PBE predicts that the point defect Va<sub>P</sub>[0] (next to 3 Al and 1 Ga) in ordered Ga<sub>0.2</sub>Al<sub>0.8</sub>P [#44] (supercell size: 30 atoms) (remark: doubtful: the moment doesn't fit the electron count, so bands are partly filled on this k-mesh) has a net spin moment of the cell of 0.889 μB and a largest spin moment on one atom of 0.074 μB.
PBE gives a (111) film of Sc-In compound ScIn<sub>3</sub> (approximately 13 Å thick, with Ga on the outermost In sites) a density of states within about 0.2 eV of the Fermi level of 0.479 states/eV per atom.
Experimentally, C (graphene) has a band gap of 0.0 eV (monolayer, large-area graphene, zero-gap). PBE predicts that a sheet of C [#166] (thickness of 5 layers) has a calculated band gap of 0.0 eV.
LAK gives the point defect As<sub>Si</sub> (site 2 of 2) in tantalum titanium silicide (TaTi<sub>3</sub>Si<sub>4</sub>) [#47] (25% As substitution) a density of states within about 0.4 eV of the Fermi level of 0.481 states/eV per atom.